Calculated properties

crystal; space group; system; theory; remark; result
potassium zinc phosphide K4ZnP2; R-3m; Ba_{K} (10-fold site), 1-in-16 replacement; RPBE; -; "calculated widest gap near the Fermi level 0.958 eV; calculated gap between filled and empty levels 0.000 eV"
TiVCr2O4Cl4; -; 2D slab; DFT-PBEsol; doubtful; work function 4.8 eV